Computed values

Formula, System, Functional, Remark, Energy relative to the polar Pca21 phase [meV per formula unit]
"Si-doped m-HfO2 (P21/c, 6.25% of cation sites) with layer-by-layer dopant filling of adjacent cation planes normal to the polar phase's c axis", "relaxed lattice, Hf30Si2O64 simulation cell", r²SCAN+rVV10, not checked against measurements, -28.6
"ZrO2 in the antipolar Pbca structure, dual-substituted on the cation sublattice with 6.25% Sc and 6.25% Nb", "stress-free, Zr28Sc2Nb2O64 SQS supercell, one configuration", r²SCAN+rVV10, not checked against measurements, -11.7
t-ZrO2 (space group P42/nmc) co-doped with 6.25% Al and 3.12% Ge on cation sites plus 1.56% compensating V_O per O site, "stress-free, Zr29Al2GeO63 SQS supercell, one configuration", PBEsol, the same calculation in r2SCAN+rVV10 missed its lab check; the polar phase is strongly distorted, -19.5
Pbca ZrO2 doped with 3.12% Si on the cation sublattice plus 1.56% uncompensated vacancies on the O sublattice, "stress-free, Zr31SiO63 SQS supercell, one configuration", r²SCAN+rVV10, not checked against measurements, -0.4
P21/c-phase ZrO2 doped with silicon (3.12% of cations) and containing uncompensated oxygen vacancies (3.12% of oxygen sites), "stress-free, Zr31SiO62 SQS supercell, one configuration", LDA, not checked against measurements, -31.5
monoclinic (P21/c) ZrO2 with Ca on 9.38% of the cation sites and compensating vacancies on 4.69% of the O sites, "stress-free, one quasi-random Zr29Ca3O61 cell", HSE06 on r²SCAN+rVV10 geometries, not checked against measurements; the polar phase is strongly distorted, -52.2
tetragonal (P42/nmc) Hf0.5Zr0.5O2 with Nb on 12.5% of the cation sites and N on 6.25% of the anion sites, "stress-free, one quasi-random Hf14Zr14Nb4O60N4 cell", HSE06 on r²SCAN+rVV10 geometries, the same calculation in r2SCAN+rVV10 missed its lab check, 38.5
m-phase Hf0.5Zr0.5O2 (P21/c) containing aluminum at 12.5% and niobium at 12.5% of all cations, "stress-free, Hf12Zr12Al4Nb4O64 SQS supercell, one configuration", LDA, not checked against measurements, -53.7
"Hf0.5Zr0.5O2 in the antipolar Pbca structure, dual-substituted on the cation sublattice with 6.25% Ca and 6.25% W", "stress-free, Hf14Zr14Ca2W2O64 SQS supercell, one configuration", HSE06 on r²SCAN+rVV10 geometries, not checked against measurements, -8.1
m-ZrO2 (space group P21/c) with substitutional Gd at 6.25% and Ti at 3.12% of cation sites plus charge-compensating vacancies at 1.56% of O sites, "stress-free, Zr29Gd2TiO63 SQS supercell, one configuration", r2SCAN, not checked against measurements, -44.6
"boron-doped ZrO2, antipolar orthorhombic phase (Pbca), 12.5% of cation sites doped, 3.12% of oxygen sites vacant as compensation", "stress-free, Zr28B4O62 SQS supercell, one configuration", PBEsol, not checked against measurements; the polar phase is strongly distorted, 1.8
cation–anion co-doped tetragonal ZrO2 (P42/nmc) with La on 3.12% of cation sites and F on 1.56% of anion sites, "stress-free, Zr31LaO63F SQS supercell, one configuration", r2SCAN, the same calculation in r2SCAN+rVV10 missed its lab check, 30.1